Simulation summary

MgSnO2F2 (Pca21) was studied in HSE, where its calculated least direct gap equals 4.37 eV.
Cs2TiMo3O12 (C2) was studied in r²SCAN, where its calculated least direct gap equals 3.47 eV.
Ra2AuP (Fm-3m) was studied in HSE, where its calculated least direct gap equals 1.28 eV, its density equals 8.54 g/cm³ and its energy above competing phases equals 18 meV/atom.
Cs4BeBi2 (R-3m) was studied in HSE, where its calculated least direct gap equals 1.43 eV and its calculated band gap with spin-orbit coupling equals 0.95 eV.
calcium ferrite-type CaAl2O4 (Pnma) was studied in HSE, where its calculated least direct gap equals 6.75 eV.
Within HSE, BaTeF6 (P-1) is found to have a calculated least direct gap of 5.74 eV.
Within HSE, Lu3YC3 (R3c) is found to have a calculated least direct gap of 1.18 eV.
Hg2Mo2O7 (P-1) was studied in HSE, where its calculated least direct gap equals 3.18 eV and its calculated band gap with spin-orbit coupling equals 3.07 eV.